{"compound": "O vacancy close to the GaN(0001)/Al2SiO5 interface", "system": "2.4 Å into the amorphous Al2SiO5 from interface 1, the Ga face, (0001), of GaN against Al2SiO5, total charge 0, reaction: Si-Si + H2 → Si-H + H-Si", "method": "r2SCAN+rVV10", "remark": "one path at one site in one model; not checked against measurements", "energy of the transition state relative to the neutral site alone and H2 in the gas [eV]": 1.54, "energy of the final state relative to the neutral site alone and H2 in the gas [eV]": -0.93}
{"compound": "an O vacancy near the interface of amorphous HfO2 on amorphous SiO2 (model 2)", "system": "1.8 Å into the amorphous HfO2 from interface 1, total charge 0, reaction: among the atoms of the O vacancy + H2, a step that breaks Hf-O, Hf-O, Hf-H, Hf-H, Hf-O and Hf-O and forms Hf-H, Hf-H, Hf-O and Hf-H", "method": "r2SCAN+rVV10", "remark": "one path at one site in one model; a more direct path may be much lower; not checked against measurements", "energy of the transition state relative to the neutral site alone and H2 in the gas [eV]": -0.64}